Compound, System, Theory, Remark, out-of-plane internal field E_int in the film (positive if parallel to the polarization) [MV/cm]
a shorted capacitor of tetragonal (P4mm) BaTiO3 (001) between Ag(001) electrodes, "16 cation planes thick, ending in TiO2 below and BaO above, fcc Ag strained to fit the film, abrupt single-domain model, polarized toward the top interface, reached by spontaneous reversal from the opposite polarity", PBEsol on r²SCAN+rVV10 geometries, "not checked against measurements; carriers spilled into the film in r2SCAN+rVV10, so barriers and fields reflect a pinned band edge, not the interface", 0.1
a shorted capacitor of polar (Pca21) ZrO2 (001) between Si-ended NiSi2(001) electrodes, "8 cation planes thick, fluorite-type NiSi2 strained to fit the film, abrupt single-domain model, polarization counted from cubic fluorite", PBEsol in Quantum ESPRESSO on r²SCAN+rVV10 geometries, not checked against measurements; the electrode is strained by up to 5.8%; an electrode reconstructed, -0.4
a shorted capacitor of polar (Pca21) Hf0.5Zr0.5O2 (001) between Mo(110) electrodes, "10 cation planes thick, ordered alloy, bcc Mo strained to fit the film, abrupt single-domain model, polarization counted from cubic fluorite", LDA on r²SCAN+rVV10 geometries, not checked against measurements, -0.8
tetragonal (P4mm) BaTiO₃(001) sandwiched between SrO-terminated SrRuO₃(001) electrodes under short-circuit conditions, "single-domain TiO₂-terminated slab at -2.2% biaxial misfit strain, 17 cation layers thick, cubic perovskite SrRuO₃ constrained to the slab's in-plane lattice, abrupt contacts", PBEsol on r²SCAN+rVV10 geometries, "not checked against measurements; sensitive to spin; a band edge is near the Fermi level in r2SCAN+rVV10, so carriers may spill into the film", -3.4